Co3Pt2Al3 (R-3m, rhombohedral), on the lattice of Co3Pt2Ni3 by SCAN+rVV10 → D(E) averaged from about 0.2 eV below to about 0.2 eV above EF 0.425 states/eV per atom, spin polarisation near the Fermi level -33.05 %, largest on-site spin moment 1.846 μ_B
Ga2Si2Se7 (C2/m, monoclinic) by HSEsol → theoretical minimum direct band gap 0.892 eV, hole effective mass (harmonic mean over directions) 0.804 mₑ
La3YIn4 (P4/mmm, tetragonal), +3% uniaxial strain along [100] by DFT-r2SCAN → cell parameter along the c axis 15.59 Å, density ρ 6.698 g/cm³, average nearest-neighbor distance 3.361 Å, shortest center-to-vertex distance in the In coordination polyhedron 3.259 Å, longest In–neighbour distance in the first coordination sphere 4.070 Å, mean transverse normal strain -1.304 %
LiNbO3-type ZnSnO3 (R3c), +2.4% uniaxial strain along [1-100] by DFT-r2SCAN → theoretical minimum direct band gap 1.865 eV [experiment: unstrained ZnSnO3 (R3c): band gap 3.4 eV]